Formula & Space group & Method & Result \\
\hline
Ni$_{7}$Sc & No. 187 & hybrid DFT (HSE06) & DOS near E$_{F}$ (about ±0.4 eV) 0.325 states/eV per atom; degree of spin polarisation around E$_{F}$ -37.23 %; largest atomic spin magnetic moment 0.984 μB \\
TaZr$_{3}$Ca$_{4}$N$_{8}$ & No. 166 & hybrid DFT (HSE06) & DOS near E$_{F}$ (about ±0.4 eV) 0.116 states/eV per atom \\